We ran r2SCAN on HoSF [P4/nmm, #129] and found that its misfit strain for the best symmetry-preserving match to Si(001) is 2.7 %, its minimal coincident interface area (MCIA) with Si(001) at 2% tolerance is 237 Å² and its misfit strain for the best simple lattice match to Si(001) is 2.7 %.
When Heusler AlMnPd2 [Fm-3m, #225] is calculated with r2SCAN, the misfit strain for the best symmetry-preserving match to Si(001) is 11.5 %, the minimal coincident interface area (MCIA) with Si(001) at 2% tolerance is 74 Å², the in-plane strain for the best simple symmetry-conserving match to the silicon (001) substrate is 11.5 % and the misfit strain for the best simple lattice match to Si(001) is 11.5 %.
We ran r2SCAN on cubic lanthanum aluminum oxide and found that its misfit strain for the best symmetry-preserving match to Si(001) is 1.7 %, its minimal coincident interface area (MCIA) with Si(001) at 2% tolerance is 15 Å², its in-plane strain for the best simple symmetry-conserving match to the silicon (001) substrate is 1.7 % and its misfit strain for the best simple lattice match to Si(001) is 1.7 %.